Computed values

Crystal & Symmetry & Method & Cell volume per atom [Å3/atom] \\
\hline
TaNbWRu & F-43m & r2SCAN & 16.3 \\